Computed values

PBEsol predicts that La2ZnPtO6 in R-3 has a lowest optical phonon at the zone centre (negative if imaginary) of 40.84 cm⁻¹.
DD-RSH-CAM predicts that Ca9TeSe2C9 in P-62m has an onset of strong absorption (10 per μm) of 3.171 eV, a reflectance at 589 nm of 17.68 %, a refractive index at 589 nm of 2.451, an extinction coefficient at 589 nm of 0.000, a refractive index at 193 nm of 2.321 and an extinction coefficient at 193 nm of 1.116.
HSE06 gives cobalt-site scandium in L10 CoPt in No. 123 (1 in 16) (remark: doubtful: the cells may be in different spin or electronic states, so their differences needn't come from the stated change) a density of states within about 0.4 eV of the Fermi level of 0.349 states/eV per atom, a spin polarisation near the Fermi level of -37.43 % and a net spin moment of the cell of 36.88 μB.
LDA gives Au substituting for Rh (14-fold site) in Rh3Ga4 in R-3m (1 in 12) a density of states within about 0.4 eV of the Fermi level of 0.411 states/eV per atom.
r2SCAN gives TiVW4N6 in Pm a lattice constant a of 5.685 Å, a lattice constant b of 2.802 Å and a lattice constant c of 7.516 Å.
PBEsol predicts that Cr2Ga2Se3S3 in No. 8 has a largest spin moment on one atom of 2.756 μB.
EV93 predicts that the FeCoNi2 (11-20) surface in No. 164 (6.2 Å film) has a magnetic moment of 1.50 μB/atom.
N12 predicts that a (10-11)-oriented slab of Co5Te6 (about 11 Å thick, with Se for the outermost Te) has a work function of 4.43 eV.
PET-OMAD-S (machine-learned potential) gives KRbCd2Ir2Cl12 in C2 a bulk modulus of 18 GPa.
r2SCAN+rVV10 gives WHfTeS3 in Cm a mean distance from Te to its 3 nearest neighbours of 2.833 Å and a mean distance from S to its 3 nearest neighbours of 2.471 Å.
r2SCAN+rVV10 predicts that the Nb2V3Fe (10-10) surface in No. 194 (8.6 Å film) has a work function of 4.31 eV.
LDA gives the RbLaS2 (11-20) surface in No. 166 (4.3 Å film) (remark: doubtful: it includes the strain energy of another functional's geometry) a surface energy of 0.60 J/m2.